Simulation summary

With BLYP, we obtain for the (10-10) 4H-carborundum surface (film thickness: 8.0 Å, termination: H) (remark: doubtful: it includes the strain energy of another functional's geometry) a surface energy γ relative to the bulk crystal and gas-phase H2 of -0.226 J/m2.
Calculations on the (10-10) 2H-germanium surface (film thickness: 13.9 Å, termination: H) with DFT-LDA yield a surface energy γ relative to the bulk crystal and gas-phase H2 of 0.175 J/m2.
With WC, we obtain for the (110) zinc-blende SiGe surface [F-43m, cubic] (film thickness: 5.9 Å, termination: H) a surface energy γ relative to the bulk crystal and gas-phase H2 of 0.274 J/m2.
Calculations on the (111) elemental silicon-I surface (film thickness: 12.6 Å, termination: H) with DFT-LDA yield a surface energy γ relative to the bulk crystal and gas-phase H2 of 0.118 J/m2.